c-Si, Nb interstitial, charge +1, spin 1, about C3v symmetry, nucleus: Si with 4 Si at 2.33 to 2.36 Å, 4.82 Å from the atom with the most spin, mean of 3 alike; DD-PBE0 on HSE06 geometries (remark: sensitive to the k-mesh); site spin magnetisation (Voronoi-cell integration) 0.028 electrons